First-principles data

## Cu2GaAlTe4 (I-4)
HSE06+D3 results
volume per atom: 26 Å³/atom